1. Pt₆NiPdSi₈ (#8): PBEsol mean distance from Ni to its 10 nearest neighbours 2.589 Å, mean distance from Pd to its 10 nearest neighbours 2.641 Å
2. ordered TiCl₁.₅Br₁.₅ (#8), isolated sheet, 1 layer: PBE+D3(BJ) (remark: doubtful) electron affinity 5.08 eV
3. MnS (R-3m): PBE largest spin moment on one atom 4.038 μB; vs experiment: MnS (α, Fm-3m): ordered moment 5 μB (for Mn, low temperature, neutron diffraction)
4. ordered Si₀.₅Ge₁.₅N₂O (#1): PBE energy of mixing from Si2N2O and Ge2N2O in the Cmc21 structure 2.300 meV/atom
5. Y₃NbO₇ (#63): PBEsol volume 12.9 Å³/atom
6. PdTe₂ (#164): PBE density of states within about 0.4 eV of the Fermi level 0.422 states/eV per atom
7. ordered In₀.₅Ga₀.₂₅Al₀.₂₅Sb₀.₃₇₅As₀.₆₂₅ (#8): PBE computed band gap 0.00 eV
8. RuB2 (Pmmn), (100) surface, 8.6 Å film: r2SCAN density of states within about 0.2 eV of the Fermi level 0.266 states/eV per atom
9. Ti2Mo2CN (I-4m2), (100) surface, 8.5 Å film: r2SCAN computed band gap 0.00 eV
10. LaPt₂Si₂ (#129), substitutional Ge on the Si site (Ge_Si) (4-fold site), 12.5% Ge: PBE density of states within about 0.4 eV of the Fermi level 0.518 states/eV per atom
11. HfVTe4 (P2/m), sheet, 1 layer: LDA (VWN) net magnetic moment 0.22 μB/atom
12. MgTe (#186), (10-10) surface plane, 4.0 Å film: PBE surface energy 0.26 J/m2